Calculated properties

DFT-LDA gives the (010) surface plane of CaMg2S3 (Immm, #71) (5.4 Å thin film) an electron affinity χ of 2.55 eV.

HSEsol predicts that a neutral O vacancy (site 4 of 5) in Ba2OsHO6 (Cm) (30-atom cell) (remark: not the ground state) has a theoretical HOMO-LUMO gap of 1.186 eV, a net μ_spin per cell of 5 Bohr magnetons and a maximum local spin moment of 1.232 Bohr magnetons.

PET-OMat-S (machine-learned potential) gives Sr on the La site (13-fold site) in La6CoTe2 (P31m, #157) (1 in every 18 substituted) a substitutional energy of 0.32 eV.

N12 gives Zn substituting for B in CuHg2BSe4 (I-4) (1 in 5) a substitutional energy of -0.66 eV.

HSE gives S substituting for N (site 3 of 3) in Ti4VC2N3 (R3m) (1 in 12) (remark: doubtful: it includes the strain energy of another functional's geometry) a substitutional energy of 1.46 eV.

r²SCAN gives an isolated sheet of ScTeI an electron affinity χ of 4.35 eV.

GGA-PBEsol predicts that Ag3Cu3Sn2 (P4mm, #99) has a density of states N(E) averaged over approximately E_F ± 0.4 eV of 0.283 states/eV per atom.

HSE12s gives Ti4AlSiN2 (P-6m2, #187) a theoretical E_g of 0.00 eV.

HSE12s predicts that the (100) surface plane of CaY3Zr2N6 (C2/m, #12) (14.2 Å thin film) has a density of states N(E) averaged over approximately E_F ± 0.2 eV of 0.106 states/eV per atom.

DFT-LDA predicts that a (010)-oriented film of Al2Cu (approx. thickness: 8 Å, orientation: {110} (parent cubic basis)) has an electron work function of 4.41 eV.

HLE17 predicts that the (001) surface of Ir2Pt (Cmcm) (9.6 Å film) has an electron work function of 6.22 eV.

GGA-PBEsol gives a neutral Y vacancy in YZr3N4 (Pm-3m) (32-atom cell) a density of states N(E) averaged over approximately E_F ± 0.4 eV of 0.246 states/eV per atom.

SOGGA gives a neutral Al-on-Fe antisite in CaFe2Al3 (Cmcm) (24-atom cell, from the pure elements) (remark: doubtful: it includes the strain energy of another functional's geometry) an energy of formation of -0.21 eV.

r2SCAN+D3(BJ)-ATM gives the (10-10) surface plane of Mg5Bi (R32, #155) (8.0 Å thin film) (remark: doubtful: it includes the strain energy of another functional's geometry) a surface energy per unit area of 0.70 J/m^2.

HSE gives a neutral La vacancy in La2WO6 (P21/c, #14) (pure-element reservoirs, 36-atom supercell) an energy of formation of 13.11 eV.

r2SCAN+SOC gives Ge on the P site (next to 1 Al and 3 Ga) in Ga2Al3N3P2 (R3m, #160) (1 in every 8 substituted) a substitutional energy of 1.71 eV.

MACE-MPA-0 (machine-learned potential) predicts that the (11-20) surface plane of MnFe (R-3m, #166) (6.1 Å thin film) has a surface energy per unit area of 2.94 J/m^2.

DFT-LDA gives Cl on the C site (site 4 of 4) in ordered Ta1.75Nb0.25C (P3m1, #156) (1 in every 16 substituted) (remark: doubtful: it includes the strain energy of another functional's geometry) a substitutional energy of 3.69 eV.

GGA-PBEsol predicts that Rh on the Pd site (next to 6 Cu and 8 Pd) in Pd7Cu4Ga (P-3m1, #164) (1 in every 21 substituted) has a substitutional energy of 0.78 eV.

WC predicts that the (10-10) surface plane of AlGeO3 (P-31m, #162) (4.2 Å thin film) has an electron affinity χ of 3.67 eV.

mBEEF predicts that the (101) surface plane of Rb2TeCl6 (rubidium hexachlorotellurate) (I4/m, #87) (17.7 Å thin film) has an electron affinity χ of 3.57 eV.

SG4 gives Ti6TaAlC4 (P-6m2, #187) a density of states N(E) averaged over approximately E_F ± 0.4 eV of 0.479 states/eV per atom.

BEEF-vdW predicts that Ca4InSnGe4 (P4/m, #83) has a density of states N(E) averaged over approximately E_F ± 0.4 eV of 0.468 states/eV per atom.

HSE predicts that the (010) surface plane of InGaBP3 (Cm, #8) (9.1 Å thin film) has an IP of 5.68 eV.

r²SCAN predicts that Fe substituting for Co (4-fold site) in Co5B2P (Fmmm) (1 in 20) has a substitutional energy of 0.22 eV.

r²SCAN predicts that the (110) surface of Tl3In2I5 (C2/m) (9.2 Å film) has an IP of 5.30 eV.

WC gives the (110) surface plane of ordered ZnSe0.5Te0.5 (I-42d, #122) (6.2 Å thin film) an electron affinity χ of 3.64 eV.

MACE-MPA-0 (machine-learned potential) predicts that the (100) surface plane of BaMgBiH (P4/nmm, #129) (7.1 Å thin film) has a surface energy per unit area of 0.59 J/m^2.

SevenNet-0 (machine-learned potential) gives a neutral Al antisite on the Hf site in Hf2IrAl8 (P4/mmm, #123) (pure-element reservoirs, 33-atom supercell) an energy of formation of 1.75 eV.

HSE predicts that the (010) surface plane of La5RuSn2 (Pbam, #55) (6.2 Å thin film) has a theoretical E_g of 0.00 eV.

SOGGA predicts that a neutral native Ga interstitial in YAu3Ga2 (P-1, #2) (pure-element reservoirs, 24-atom supercell) (remark: doubtful: it includes the strain energy of another functional's geometry) has an energy of formation of 0.39 eV.

HSE predicts that Sc4AuGa3 (P4/mmm) has a density of states N(E) averaged over approximately E_F ± 0.2 eV of 0.439 states/eV per atom.